Simulation summary

Compound  Space group  System  Method  Trap level Et − Ev (+/0) [eV]  Trap depth Ec − Et (+/0) [eV]
rutile tin dioxide  P4_2/mnm, No. 136  substitutional Mn impurity at the Sn site (Mn_{Sn}), M_tot = 4 μ_B at q = +1, M_tot = 3 μ_B at q = 0  HSE06  0.29  2.57